DFT results

GaAlIn₂N₄ (space group P222₁, No. 17), 2 + 2 superlattice
functional: PET-OMat-S (machine-learned potential)
average volume per atom: 13.4 A^3/atom

TiAg₄S₄ (space group I-42m, No. 121)
functional: PBEsol
average volume per atom: 20.9 A^3/atom

TiHfH₄ (space group P4/mmm, No. 123), 1 + 1 superlattice
functional: MACE-MPA-0 (machine-learned potential)
remark: doubtful: it relaxed to a cell whose proportions differ from the given one's by over 8%
average volume per atom: 8.0 A^3/atom

SiGe (space group Pmma, No. 51), 4 + 4 superlattice
functional: Tersoff (force field)
average volume per atom: 21.3 A^3/atom